First-principles data

Q: What does r2SCAN, with a whole hole give for Ga<sub>5</sub>As<sub>3</sub>S<sub>3</sub> in Pmm2, No. 25 (element: S, hole: whole)?
A: The first inflection of the S K edge with a whole hole is 2471.2 eV, the first peak of the S K edge with a whole hole is 2471.8 eV, the cross-section at the first peak of the S K edge with a whole hole is 0.164 Mb and the tallest peak of the S K edge with a whole hole is 2471.8 eV.